Calculated properties

crystal; symmetry; system; method; result
D023 ZrAl3; I4/mmm; (100) surface, 10.0 Å film; r2SCAN; density of states within about 0.2 eV of the Fermi level 0.389 states/eV per atom
AlCu; R-3m; -; r2SCAN; "density of states within about 0.2 eV of the Fermi level 0.294 states/eV per atom; mean Fermi velocity 9.570 10⁵ m/s"
Al2NiPt; Pmn21; -; PBEsol; density of states within about 0.2 eV of the Fermi level 0.351 states/eV per atom
1T-TiSe2; P-3m1; -; PBE+D3(BJ); "density of states within about 0.2 eV of the Fermi level 0.310 states/eV per atom; mean Fermi velocity 4.200 10⁵ m/s"
IrPtSi2; P21/m; (010) surface, 7.2 Å film; r2SCAN; density of states within about 0.2 eV of the Fermi level 0.401 states/eV per atom
nickel monosilicide; -; (100) slab, about 8 Å thick; PBEsol; density of states within about 0.2 eV of the Fermi level 0.583 states/eV per atom
(001) scandium monogermanide surface; Cmcm; 5.6 Å film; PBEsol; density of states within about 0.2 eV of the Fermi level 1.039 states/eV per atom
BGaNSb; R3m; -; PBE; density of states within about 0.2 eV of the Fermi level 0.123 states/eV per atom